Computed values

1. RuHCl3* dissociation to RuCl3* + H* at the (0001) surface of ruthenium: r²SCAN+rVV10//rev-vdW-DF2 (remark: the same calculation in rev-vdW-DF2 missed its lab check) activation energy (Ea) relative to the adsorbed reactant state 0.55 eV
2. the reaction Mo(CO)* → Mo* + CO* on Mo(110): r²SCAN+rVV10//rev-vdW-DF2 (remark: the same calculation in rev-vdW-DF2 missed its lab check) activation energy (Ea) relative to the adsorbed reactant state 0.20 eV